Computed values

Ti2Co2Ir2ZnIn (P-4m2)
functional: DFT-r2SCAN
magnitude of m_s(Co) with SOC: 1.42 μB

Ba2NbO12Pt3 (C2)
functional: DFT-r2SCAN
magnitude of m_s(Pt) with SOC: 0.27 μB
total spin moment (SOC included): 2.60 μB per formula unit

AuCoNb (Cmcm)
functional: DFT-r2SCAN
magnitude of m_s(Co) with SOC: 1.26 μB

Fe2Pt3W (P4/mmm)
functional: DFT-r2SCAN
magnitude of m_s(Fe) with SOC: 3.29 μB

As4FeIr3La2 (P-4m2)
functional: DFT-r2SCAN
magnitude of m_s(Fe) with SOC: 2.84 μB

LuO6ReSr2 (P-1)
functional: DFT-r2SCAN
magnitude of m_s(Re) with SOC: 0.83 μB

Np2Rb3S6Y (C2/m)
functional: r2SCAN+rVV10
magnitude of m_s(Np) with SOC: 3.50 μB
total spin moment (SOC included): 7.74 μB per formula unit

Cu5NiPt2 (Pbam)
functional: DFT-r2SCAN
magnitude of m_s(Ni) with SOC: 0.67 μB
total spin moment (SOC included): 0.84 μB per formula unit

Na3PaU2Se6 (C2/m)
functional: r2SCAN+rVV10
magnitude of m_s(Pa) with SOC: 1.12 μB
magnitude of m_s(U) with SOC: 2.49 μB

Au5Fe (P-62m)
functional: DFT-r2SCAN
magnitude of m_s(Fe) with SOC: 3.41 μB
total spin moment (SOC included): 3.48 μB per formula unit

CCo2GeSnY2 (Cm)
functional: DFT-r2SCAN
magnitude of m_s(Co) with SOC: 0.78 μB

InMnO6Tl2 (P1)
functional: DFT-r2SCAN
magnitude of m_s(Mn) with SOC: 3.22 μB

As2EuHf (R-3m)
functional: DFT-r2SCAN
magnitude of m_s(Eu) with SOC: 6.65 μB

Sc4CoPt3 (I4/mmm)
functional: DFT-r2SCAN
magnitude of m_s(Co) with SOC: 1.66 μB
total spin moment (SOC included): 1.25 μB per formula unit

FeIK2O6 (Fm-3m)
functional: DFT-r2SCAN
magnitude of m_s(Fe) with SOC: 3.86 μB

BaCrCuTe3 (Cmcm)
functional: r2SCAN+rVV10
magnitude of m_s(Cr) with SOC: 3.39 μB
total spin moment (SOC included): 3.10 μB per formula unit